## otherwise H-saturated Si(110) surface, band of the Si-H stretch of SiH bonded to three Si (2 modes per cell) beside the reacting site before the step SiH2Cl2(g) → SiH2Cl* + Cl* (at two bonded surface atoms (bare Si and bare Si)), 1.3 nm² supercell
r2SCAN+rVV10 results
average length of the bonds undergoing the stretching vibration: 1.495 angstrom
bond-projected interatomic force constant in Cartesian coordinates: 15.8 eV/Å²

## a-In–Ga–Zn–O with cation ratio In:Ga:Zn = 1:4:1, O atom (bonded to 3 In; 3.99 Å from the defect) at an O vacancy holding two H (charge +2; as one H on metal and a hydroxyl; the missing O was bonded to 2 Ga and 1 Zn; nearest metals Ga at 1.8 Å, Ga at 1.9 Å, Zn at 2.6 Å, Ga at 2.9 Å and Ga at 3.7 Å)
r2SCAN meta-GGA results
remark: such values missed their lab check; a learned potential made the glass
¹⁷O quadrupole coupling C_Q (eQV_zz/h): 4.72 MHz
electric field gradient asymmetry parameter: 0.79

## C [Fd-3m, cubic], Hf at a substitutional site (Hf(C)), charge -1, spin 1/2, about D2d symmetry, nucleus: C with 4 C at 1.51 to 1.54 Å, 5.07 Å from the atom with the most spin, mean of 8 alike
DD-PBE0 on HSE06 geometries results
isotropic ¹³C hyperfine coupling constant: 5.76 MHz
¹³C anisotropic hyperfine parameter b (A∥ = a + 2b): -0.05 MHz
spin density integrated over the atom's Voronoi cell: 0.002 electrons

## SiF₃–AsH₂ cluster model of As-doped silicon with its Si–As bond cleaved by HF₂⁻ in aqueous solution, 3 extra explicit H2O, [etchant] = 1 M, associative pathway
r2SCAN-D4/SMD//B3LYP-D4 results
remark: this method missed its lab check; no saddle was found, so a constrained structure stands in for it
free energy of the Si–F bond-forming transition state TS1 relative to the isolated reactants at 25 °C: 29.5 kJ/mol

## NiCl₂ adsorbed on the Si-terminated NiSi₂(111) surface pre-covered by 15.6 Ni nm⁻², 1.15 nm² surface supercell
rev-vdW-DF2 results
net QTAIM charge on the adsorbate: -0.64 e
work function change upon adsorption, ΔΦ: 0.39 eV
harmonic ν_max of the adsorbate: 365 1/cm

## SiH3SiHSiH3 adsorbed on Si-terminated tetragonal MoSi2(112) precovered with 1.8 C6H6 per nm², 1.65 nm² cell
rev-vdW-DF2 results
remark: this method missed its lab check on clean surfaces; the clean surface's cell may differ in width
ΔE_ads relative to the clean surface (positive = weaker adsorption): 0.13 eV

## one Al adatom at the triangular-microfaceted B step of the Pt(111) surface
transition-state theory on RPBE with PBEsol's prefactor results
remark: the same calculation in r2SCAN+rVV10 missed its lab check on barriers
hop frequency per pathway along the bottom of the step at 25 °C: 8.5e+08 s⁻¹
hop frequency per pathway along the bottom of the step at 100 °C: 4.4e+09 s⁻¹
hop frequency per pathway along the bottom of the step at 250 °C: 2.9e+10 s⁻¹
hop frequency per pathway along the bottom of the step at 400 °C: 8.2e+10 s⁻¹

## O vacancy in amorphous In2O3 (in cells of 150 atoms), 9-site average, local environment of the O site: 3 In
HSE06 hybrid DFT results
remark: a learned potential made the glass; probably too shallow; leaves out levels buried in the valence band; some of its traps are shallow in r2SCAN, and may ionise in a larger cell
filled KS defect level vs. CBM, q = 0: -0.56 eV

## 4H-SiC, Mg–B defect pair (Mg(Si)–B(C)), hexagonal Si site plus cubic (k) C site, M(q = 0) = 1 μ_B, M(q = -1) = 0 μ_B
HSE06 hybrid DFT results
remark: one charge is never the lowest (negative U); such values missed their lab check
PL band width W(0 K) for electron capture by the 0 state: 0.40 eV

## substitutional Zn on an Hf site near the amorphous HfO₂/amorphous InGa₃Zn₂O₈ interface, d = 0.9 Å from interface 2 into a-HfO₂, local coordination 6 × O
HISS results
remark: one site in one model; includes a wider rearrangement of the stack; involves a charge at which the stack's own anions bond to each other; not converged with the cell's size; the same calculation in HSE06 missed its lab check
thermodynamic transition level ε(+2/0) relative to the valence band maximum of amorphous InGa₃Zn₂O₈: 1.20 eV

## cleavage of the Y–O bond by HCl in water for the Y(OH)₂(H₂O)-OY(OH)₂(H₂O) cluster model of Y₂O₃, 3 additional explicit water molecules, 1 M pre-associated etchant, alternative to the lowest pathway found, incoming group binds to the metal first
ωB97M-V/SMD//B3LYP-D4 results
remark: this method missed its lab check; the metal has fewer neighbors than in many solids, so may react far more easily than its film; the metal may hold too few waters; ωB97M-V's barriers on metals are below measured ones; forms with a further bridge, which can be much lower, were left out
Δ‡G at 25 °C (greatest increase from the reactants or any preceding local minimum): 56.6 kJ/mol

## gaseous TaH2F, name: fluorodihydridotantalum
G0W0@ωB97X-D3(BJ)//ωB97X-D3(BJ) results
remark: not checked against measurements
negative of the energy of occupied level 1 relative to vacuum, counted from the highest, degenerate levels grouped: 7.9 eV
negative of the energy of occupied level 2 relative to vacuum, counted from the highest, degenerate levels grouped: 8.5 eV
negative of the energy of occupied level 3 relative to vacuum, counted from the highest, degenerate levels grouped: 11.0 eV
negative of the energy of occupied level 4 relative to vacuum, counted from the highest, degenerate levels grouped: 11.2 eV
negative of the energy of occupied level 5 relative to vacuum, counted from the highest, degenerate levels grouped: 11.9 eV
negative of the energy of occupied level 6 relative to vacuum, counted from the highest, degenerate levels grouped: 12.2 eV

## zinc-blende GaAs [F-43m], Si on As's site next to a vacancy of Ga, net spin 0 μB at charge 0 and 1 μB at charge -1
HISS results
remark: it has rearranged away from the named sites; the same atoms are lower as another defect; one charge is never the lowest (negative U); one vibration describes it poorly; from an extrapolated curve; such values missed their lab check
Huang–Rhys factor for lattice relaxation after the charge-state change -1 → 0, evaluated in charge state 0: 42

## beta-Ga₂O₃ [C2/m, monoclinic], Mg–F defect pair (Mg(Ga)–F(O)), charge state 0, O site with 3 Ga neighbours at 1.84–1.94 Å and Ga site with 6 O neighbours at 1.94–2.07 Å
r2SCAN meta-GGA results
remark: such values missed their lab check
oxygen 1s initial-state core-level shift (CLS) in binding energy with respect to the pristine crystal, for the one atom with the lower value among 2 inequivalent types 2.2 Å from the center of the defect: -0.63 eV
initial-state O 1s core-level binding energy shift relative to the pristine crystal for an atom 2.2 Å from the defect center (higher value of 2 inequivalent site types at that distance): -0.16 eV
O 1s XPS binding energy shift from the pristine host (initial-state approximation, one atom 2.3 Å away from the defect center): -0.47 eV
O 1s XPS binding energy shift from the pristine host (initial-state approximation, one atom 2.4 Å away from the defect center): -0.70 eV
O 1s XPS binding energy shift from the pristine host (initial-state approximation, one atom 3.0 Å away from the defect center): 0.23 eV
initial-state chemical shift of the oxygen 1s binding energy, referenced to the perfect host, for the atom with the 3rd highest value among 3 distinct kinds located 3.1 Å from the centre of the defect: -0.47 eV

## fluorinated ZnO(10-10) (wurtzite) with F at 11.9 per nm², surface O atom (bonded to 3 Zn; 2.7 Å below the adsorbate-free surface's top heavy atom) beside intact adsorbed acetylacetone (enol), surface concentration Γ = 0.75 nm⁻²
r2SCAN ΔSCF on r2SCAN+rVV10 geometries results
remark: its lab check passed, but had no case like this; the surface is metastable, as it has a lower form; at best metastable, as a reacted form is lower; a bond of the surface opens
O 1s core ionization energy (relative to the vacuum level of the surface with no adsorbate, calibrated using one experimental peak): 536.56 eV
ΔBE(O 1s) vs. the substrate peak: -0.61 eV
initial-state contribution to the substrate-referenced oxygen 1s binding-energy shift: -0.86 eV
O 1s XPS shift due to final-state effects, measured from the substrate's own peak: 0.25 eV

## surface-fluorinated (-111)-oriented monoclinic HfO₂ (fluorine areal density 18.3 nm⁻²), surface Hf atom (bonded to 4 F and 4 O, and to N of the adsorbate; 2.5 Å below the adsorbate-free surface's top heavy atom) beside intact adsorbed benzotriazole, surface concentration Γ = 0.76 nm⁻²
PBEsol ΔSCF on r2SCAN+rVV10 geometries results
remark: its lab check passed, but had no case like this; the surface is metastable, as it has a lower form; its calibration, in a metal, may not carry over; a bond of the surface opens; less sure for a transition metal in a compound
Hf 4f7/2 core ionization energy (relative to the vacuum level of the surface with no adsorbate, calibrated using one experimental peak): 24.30 eV

## (OH + H)/Si₀.₅Ge₀.₅(100) (Si–OH and Ge–H on each dimer, alternate sides of the row), O atom (in C5H2F6O2; bonded to H and C; donating an H bond to O) of reacted hexafluoroacetylacetone (enol) (inserted into a surface Ge-Si bond), surface concentration Γ = 0.82 nm⁻²
r2SCAN ΔSCF on r2SCAN+rVV10 geometries results
remark: not checked against measurements; one random arrangement of the alloy; other products may be lower
O 1s CLS relative to the O bonded to H and C in gas-phase hexafluoroacetylacetone (Hhfac): -2.61 eV
initial-state part of the O 1s shift (relative to O bonded to H and C in gaseous Hhfac): -1.34 eV
final-state (screening) part of the O 1s shift (relative to O bonded to H and C in gaseous Hhfac): -1.27 eV

## O-site vacancy in amorphous quaternary In–Ga–Sn–O, In:Ga:Sn = 1:1:1, mean value over the sites
HSE06 (relaxed in HSE06) results
remark: a learned potential made the glass; not checked against measurements; the RPA puts such levels lower in energy; some of its traps are shallow in r2SCAN, and may ionise in a larger cell
(0/2+) level's depth below the conduction band minimum: -0.34 eV
energy of the conduction band minimum relative to the (+2/0) transition level, after any downhill hop at each charge: -0.35 eV
ε(+2/0) below the CBM, with both charge states at the same site: -0.17 eV

## initially clean Mo(110) with 4.8 Cl atoms added per nm², recoil ejection of MoCl2 from the surface, kick along the outward normal to the group MoCl2 as a whole with ligands that it shared with its neighbours, which has 10 Mo-Mo and 4 Cl-Mo bonds to the surface and whose Mo lies 1.82 Å below the highest atom, 0.84 nm² cell at 0 K
r2SCAN+rVV10 on r2SCAN geometries results
remark: the same calculation in r2SCAN missed its lab check on differences between elements' cohesive energies
energy required to fully detach neutral MoCl₂ without re-optimisation of either fragment: 10.91 eV

## Ru₂Al₃ [I4/mmm, tetragonal], free-standing [100] nanowire (d = 0.63 nm), wire stoichiometry Al₄Ru₃, 7 atoms in the 1D unit cell, temperature 300 K, axial current flow
r2SCAN meta-GGA results
remark: not checked against measurements; magnetic here, unlike the bulk, perhaps spuriously; its moments gain little, and may vanish with more k-points
ballistic Landauer conductance: 3.68 G₀
G_ballistic/A: 0.928 ×10¹⁵ S/m²
per-area ballistic conductance ratio (G/A)/(G/A)_bulk: 1.90
σ/σ_bulk (same constant τ): 1.11
majority-spin fraction of the ballistic conductance: 43 %

## a-In–Ga–Zn–O with cation ratio In:Ga:Zn = 2:1:2, O atom (bonded to 2 In, 1 Ga and 1 Zn; 3.51 Å from the defect) at interstitial H (charge +1; as a hydroxyl; nearest metals Zn at 2.5 Å, In at 2.7 Å, Zn at 2.7 Å, In at 2.8 Å and In at 3.5 Å)
LAK on r2SCAN geometries results
remark: such values missed their lab check; a learned potential made the glass; includes a lasting rearrangement of the glass
¹⁷O quadrupole coupling C_Q (eQV_zz/h): -2.85 MHz

## a-In–Ga–Zn–O with cation ratio In:Ga:Zn = 4:1:1, O atom (neighbours In at 2.00 Å (which has 5 O), In at 2.12 Å (5 O), In at 2.15 Å (6 O)), quenched sample no. 6, free of defects, convolved with a 1 eV broadening function, energies calibrated on the observed peak of ZnO
LAK with a full core hole on r2SCAN geometries results
remark: such values missed their lab check; a learned potential made the glass
O K-edge absorption onset at a cross section of 0.25 Mb: 530.87 eV
center of mass of the O K-edge XAS spectrum between 528 and 548 eV: 538.49 eV
O K-edge XAS peak position (1st of 4 peaks): 533.1 eV
E_peak (O K-edge XAS, 2nd of 4 peaks): 535.7 eV
photon energy at the 3rd of 4 O K-edge absorption maxima: 538.2 eV
O K-edge NEXAFS peak position (4th of 4): 545.6 eV

## Al_4 cluster on TiN(111) with F at 100% of the next-layer N sites, lowest-lying isomer found, unreacted with the support
r2SCAN+rVV10 results
remark: this method missed its lab check; the intact adatom is only metastable; rests on an intact structure that is metastable against reacting with the surface; an idealized termination
energy per atom to break the cluster up completely into isolated adatoms on the surface: 0.68 eV
dissociation energy for loss of one atom as an isolated adatom: 1.24 eV

## rock salt PbSe [Fm-3m, cubic], F substitutional on Se (F(Se))
HSE06 + a hydrogenic model with r2SCAN's band mass results
remark: spin-orbit coupling matters here, and is left out; this method missed its lab check
(0/1+) level relative to the valence band maximum: 0.72 eV
(0/1+) level's depth below the conduction band minimum: 0.00 eV

## the aqueous oxidation of the Ge-Si bond of Ge(OH)3-SiH3 (a cluster model of SiGe) by H2SO5, 3 further explicit waters, etchant at 1 mol/L, its parts already together, multistep oxidation
ωB97M-V/SMD//B3LYP-D4 results
remark: this method missed its lab check
electronic energy of the reactant complex relative to the isolated reactants: -54.8 kJ/mol
electronic energy of the first transition state relative to the separated reactants (Si-O forms, Ge-Si breaks and 2 H transfers): 7.3 kJ/mol
electronic energy of the intermediate relative to the separated reactants (with the bond broken and nothing in its place): -92.6 kJ/mol
electronic energy of the second transition state relative to the separated reactants (Ge-O forms, O-O breaks and 2 H transfers): -15.5 kJ/mol
electronic energy change from the isolated reactants to the product complex: -505.8 kJ/mol

## bare NiSi(010), in the setting Pnma, whose b is the shortest axis, surface Ni atom (bonded to 4 Si, and to I and Ti of the adsorbate; 0.2 Å above the adsorbate-free surface's top heavy atom) beside reacted TiI4 (split into I2Ti (on Ni and Si), I (on Si) and I (on Ni)), coverage 0.89 per nm²
RPBE ΔSCF on r2SCAN+rVV10 geometries results
remark: its lab check passed, but had no case like this; the thin slab distorts; the surface is metastable, as it has a lower form; other products may be lower
ΔBE(Ni 2p3/2) vs. the substrate peak: -0.71 eV

## the reaction Rh(acac)(cod)(g) + 19 H2O(g) → Rh(s) + 8 CO2(g) + 5 CO(g) + 57/2 H2(g), acac: acetylacetonate, cod: 1,5-cyclooctadiene
rev-vdW-DF2 results
remark: this method missed its lab check, putting depositions too far uphill
reaction energy (electronic): 16.08 eV
reaction Gibbs energy at 200 °C with all gaseous species at partial pressures of 1 bar: -1.74 eV
reaction Gibbs energy at 300 °C with all gaseous species at partial pressures of 1 bar: -4.32 eV
reaction Gibbs energy at 400 °C with all gaseous species at partial pressures of 1 bar: -6.96 eV

## dimerized Ge(100)-(2×1) with one terminal Ge-H bond per dimer atom, etch step (*Ge)2(*GeH)GeBr + Br2(g) → (*Ge)2GeBr2 + *GeHBr (Br2 breaking the Ge-Ge dimer bond), 1.28 nm² supercell
r2SCAN+rVV10 results
zero-point energy correction to the adsorption energy prior to reaction: 0.01 eV
zero-point energy difference, product minus isolated reactants: 0.03 eV

## monoclinic ZrO₂ [P2₁/c, monoclinic], La–Al defect pair (La(Zr)–Al(Zr)), charge -1, spin 1/2, about C1 symmetry, nucleus: O with 3 Zr at 2.05 to 2.14 Å, 4.8 Å from the atom with the most spin
HSE06 hybrid DFT results
remark: this charge is never the stable one
principal component of A(¹⁷O) with the smallest absolute value: -1.26 MHz
¹⁷O HFC principal value A_ii (second largest in magnitude): -1.38 MHz
largest-magnitude principal value of the ¹⁷O hyperfine tensor: -10.2 MHz
A_iso^core(¹⁷O): 2.29 MHz

## bare (0001)-oriented ruthenium surface, ordered monolayer of the thiol C6H5F9S (R-SH → RS* + ½ H2, R = 1H,1H,2H,2H-perfluorohexyl), molecular coverage 2.65 nm⁻², 1 per periodic cell
optB88-vdW on rev-vdW-DF2 geometries results
remark: this kind of calculation missed its lab check; such changes were mostly too negative; noisy by about 0.05 eV
work function change upon coating: -0.28 eV

## ZrO₂:(V,N) in the polar Pca2₁ phase, 6.25% cation-site V and 3.12% anion-site N, 0 GPa, Zr₃₀V₂O₆₂N₂ quasirandom supercell, single configuration, single domain, 1-axis on the long axis, 3-axis on the polarization vector as defined from cubic fluorite
r2SCAN+rVV10 results
remark: functionals disagree widely
clamped-ion contribution to the piezoelectric constant e33: 0.67 C/m²
internal-strain contribution to the piezoelectric constant e33: -2.43 C/m²

## anatase TiO2 [I41/amd], Co on Ti's site, net spin 2 μB at charge +1 and 1 μB at charge 0
DD-r2SCAN results
remark: the same atoms are lower as another defect; a lower electronic state was found; such values missed their lab check
vertical emission energy for radiative electron capture at charge state +1: 1.63 eV
E_opt (vertical), electron photoionization to the conduction band from charge 0: 3.87 eV